Simulation summary

Within HSE, a two-dimensional structure of BiGeSbTe4 (+1% biaxial strain in its plane) is found to have a calculated E_gap of 0.5 eV.